DFT results

| Compound | System | Functional | Remark | Q_Bader of C (ground state) [e] | Final-state Bader charge of C, including the core-hole charge [e] | Adsorbate Bader electron gain in the core-hole state (overstates charge transfer) |
|---|---|---|---|---|---|---|
| bare TiSi2 (001) substrate (C54 phase) | C atom (in CO; bonded to O, and to Ti of the surface) of reacted CoCp(CO)2 (split into C5H5Co (on Si and Ti), CO (on Ti) and CO (on Si and Ti)), coverage 0.64 × 10¹⁴ cm⁻² | r2SCAN on r2SCAN+rVV10 geometries | the thin slab distorts; the surface is metastable, as it has a lower form; other products may be lower | 0.77 | 0.11 | 1.08 |